Computed values

Nb6SnS8 in No. 147; vdW-DF3-opt2; D(E) averaged from about 0.4 eV below to about 0.4 eV above EF 0.343 states/eV per atom